Calculated properties

SiGe in #8, Bi_Ge defect (site 2 of 6), Bi doping level: 5.56% by GFN1-xTB (tight binding) -> calculated energy gap between occupied and unoccupied states 0.000 eV
In₂Ga₂SSe₃ in #156, Pb_In defect (next to 1 Ga and 3 S), Pb doping level: 25% by MS2 -> calculated energy gap between occupied and unoccupied states 0.000 eV
In₅AlSb₆ in #8 by PBE -> calculated energy gap between occupied and unoccupied states 0.000 eV
Ge₃Si₃N₈ in #146, C_N defect (next to 2 Ge and 1 Si), 1-in-16 replacement by HSE06@PBE -> calculated energy gap between occupied and unoccupied states 2.261 eV, net spin magnetic moment per cell 1 μB, largest atomic spin magnetic moment 0.234 μB
CsAl₃ in #22 by r²SCAN -> calculated energy gap between occupied and unoccupied states 0.043 eV
RuAl₂ in #139, Ag_Ru defect, biaxial ε∥ = -0.5% on (001), doping level 1/9 by HSE06 -> calculated energy gap between occupied and unoccupied states 0.000 eV
WMo₃Se₄Te₄ in #156, I_Te defect (site 1 of 4), 1-in-12 replacement by PBE+D3(BJ) -> calculated energy gap between occupied and unoccupied states 0.000 eV
Ga5BAs6 in P3m1, Mg substituting for B, 1 in 4 by PBEsol -> calculated energy gap between occupied and unoccupied states 0.000 eV
HfPtSi in #62, neutral Si_Pt defect, supercell of 24 atoms by PBEsol -> calculated energy gap between occupied and unoccupied states 0.000 eV
Al₃NPAs in #156, Ge_As defect, Ge doping level: 11.1% by PBEsol -> calculated energy gap between occupied and unoccupied states 0.000 eV
MoSTe in #164, neutral v_Te defect (site 1 of 2), supercell of 36 atoms by LDA -> calculated energy gap between occupied and unoccupied states 0.000 eV
C in Fmmm by HSE06 -> calculated energy gap between occupied and unoccupied states 0.073 eV
Ga₄Se₃S in #156, neutral Ga_S defect, supercell of 32 atoms by LDA -> calculated energy gap between occupied and unoccupied states 0.000 eV
SbRhS₄, Bi_S defect (next to 3 Rh) in a sheet, Bi doping level: 4.17% by PBE -> calculated energy gap between occupied and unoccupied states 0.000 eV
In₂AlAs₃ in #156 by LDA -> calculated energy gap between occupied and unoccupied states 0.000 eV
Sn₂S₃Te in #46, N_S defect (site 1 of 2), 1-in-12 replacement by r²SCAN+D3(BJ) -> calculated energy gap between occupied and unoccupied states 0.000 eV
HfZrS4 in P-3m1, Sb substituting for S (next to 3 Hf), 1 in 16 by rSCAN (remark: doubtful: the moment doesn't fit the electron count, so bands are partly filled on this k-mesh) -> calculated energy gap between occupied and unoccupied states 0.000 eV
InGaN₂ in #156 by PBEsol -> calculated energy gap between occupied and unoccupied states 0.099 eV
YNbO₄ in #13, Mo_Nb defect, 1-in-4 replacement by PBE0@PBE -> calculated energy gap between occupied and unoccupied states 2.547 eV, net spin magnetic moment per cell 1 μB, largest atomic spin magnetic moment 0.756 μB
Ge₅Si₉ in #160, As_Ge defect (site 4 of 5), 1-in-15 replacement by PBEsol -> calculated energy gap between occupied and unoccupied states 0.000 eV
Ge₃Si₅ in #156, Al_Ge defect (site 3 of 3), 1-in-12 replacement by LDA -> calculated energy gap between occupied and unoccupied states 0.000 eV
GaAlP₂ in #160, Sn_P defect (next to 3 Al and 1 Ga), +4.5% biaxial strain in the (0001) plane (cubic {111}), 1 in 14 substituted by HSE06 -> calculated energy gap between occupied and unoccupied states 0.460 eV, net spin magnetic moment per cell 0.981 μB, largest atomic spin magnetic moment 0.309 μB
GeSi₉ in #160, As_Si defect (site 8 of 9), As doping level: 11.1% by PBEsol -> calculated energy gap between occupied and unoccupied states 0.000 eV
B₆P in #166, neutral v_P defect, supercell of 28 atoms by PBE+D3(BJ) -> calculated energy gap between occupied and unoccupied states 0.132 eV